Simulation summary

compound  symmetry  case  theory  remark  binding energy of the solute–vacancy pair (positive values mean binding) [eV]
Ru2Al3  I4/mmm  La migration by the vacancy mechanism, on Al's site, paired with a vacancy of Al  PBEsol on r2SCAN geometries  not checked against measurements  1.48
N1 Nb2  P-31m  vacancy-assisted Sb migration, on Nb's site, paired with a vacancy of Nb  r²SCAN  not checked against measurements; the host rearranges differently round the pair and the lone vacancy  1.49
Si2 Zr1  Cmcm  vacancy-assisted Pd migration, on Si's site, paired with a vacancy of Si, axes c < a < b  r²SCAN  not checked against measurements  -0.26
CoSi2  Fm-3m  Ir migration by the vacancy mechanism, on Co's site, paired with a vacancy of Co  optB86b-vdW on r2SCAN geometries  not checked against measurements  0.01
Nb1 Si2  P6_222  vacancy-assisted Be migration, on Si's site, paired with a vacancy of Si  PBEsol on r2SCAN geometries  not checked against measurements  -0.07
Pd2 Si1  P-62m  vacancy-assisted Cd migration, on Pd's site, paired with a vacancy of Pd  r²SCAN  not checked against measurements  0.04
Ti2AlN  P63/mmc  Cr migration by the vacancy mechanism, on Al's site, paired with a vacancy of Al  optB86b-vdW on r2SCAN geometries  not checked against measurements  -0.03
C1 Nb1  Fm-3m  vacancy-assisted Ga migration, on Nb's site, paired with a vacancy of Nb  RPBE on r2SCAN geometries  not checked against measurements; the ideal crystal is unstable in this method  -0.01
Mo3Al  Pm-3n  Mn migration by the vacancy mechanism, on Mo's site, paired with a vacancy of Mo  r²SCAN  not checked against measurements  0.39
Rh1 Si1  Pnma  vacancy-assisted Ag migration, on Rh's site, paired with a vacancy of Rh, axes b < a < c  r²SCAN  not checked against measurements  0.36
Ni2Si  Pnma  Ga migration by the vacancy mechanism, on Ni's site, paired with a vacancy of Ni, axes b < a < c  PBEsol on r2SCAN geometries  not checked against measurements  0.24
N1 Nb1  P-6m2  vacancy-assisted Fe migration, on N's site, paired with a vacancy of N  r²SCAN  not checked against measurements  2.05